DFT results

Compound, Space group, System, experimental value, Method, E_form [eV atom⁻¹]
hexagonal Er2PdAl3, P63/mmc, -, -, r2SCAN, -0.75
Li3Ni4Si2, P-3m1, -, -, r2SCAN, -0.41
tetragonal SrPdGe3, I4mm, -, -, r²SCAN+rVV10, -0.58
KY2CuS4, Cmcm, -, -, r2SCAN, -1.93
rhombohedral LiSr24Ca7O32, R3m, -, -, r2SCAN, -2.93
tetragonal Ta2Te, P4/nmm, -, -, rev-vdW-DF2, -0.20
Ga2BiTe, I41/amd, -, -, r²SCAN+rVV10, -0.04
hexagonal TiAuAl, P63/mmc, -, -, r2SCAN, -0.56
h-GaTe, -, ISPIN = 1, "GaTe (C2/m): formation enthalpy = -78.8 kJ/mol (298 K, calorimetry)", r²SCAN+rVV10, -0.41
tetragonal LuAg16Ga7B8Se32, I-4, -, -, HSE06, -0.40
tetragonal Ba3AlO5, I4/mcm, -, -, r2SCAN, -2.84
orthorhombic LiSi2N3, Cmc21, -, -, r2SCAN, -1.32
tetragonal KNaSmTaO5, P4/nmm, -, -, r2SCAN, -2.99
trigonal Sr9Pb3O2, P-3m1, -, -, r2SCAN, -1.30
orthorhombic AgMg2AlSe4, Pmn21, -, -, r²SCAN+rVV10, -1.08
orthorhombic Th2Cu2Sn, Cmmm, -, -, r2SCAN, -0.39
monoclinic PbPtTe3, P21/m, ISPIN = 1, -, r²SCAN+rVV10, -0.27
monoclinic Sc2VTe4, Cm, -, -, r2SCAN, -1.20
triclinic Ba7Ge(O2)8, P1, ISPIN = 1, -, PBE0, -1.72
orthorhombic Zr3TlS, Cmcm, -, -, r²SCAN+rVV10, -0.89
monoclinic Bi2Mn13Ga4Si2O28, C2/m, -, -, r²SCAN+U, -2.09
triclinic Ba8Sr7Rh(O2)16, P1, -, -, r2SCAN, -1.94
orthorhombic DyNi5P2, Immm, -, -, r2SCAN, -0.76
orthorhombic ZrPtZn, Cmcm, -, -, r2SCAN, -0.91
tetragonal AgTaN2, I-42d, -, -, r2SCAN, -0.56
monoclinic SrLaScTiO6, Pc, ISPIN = 1, -, r2SCAN, -3.64
monoclinic Ag2CdSiTe3S, Cm, -, -, r2SCAN, -0.29
double perovskite La2ZnTiO6, -, -, -, r2SCAN, -3.28
tetragonal Ag2CdSnS4, I-4, -, Ag2CdSnS4 (phase not stated): formation enthalpy = -383.3 kJ/mol (298 K), HSE06, -0.46
rhombohedral Zr35Ti36CoAl36, R-3m, -, -, r2SCAN, -0.35
orthorhombic Ag3CuTa12O32, P222, -, -, HSE06, -2.57
Sc4ZnS2, Cmcm, -, -, r2SCAN, -1.34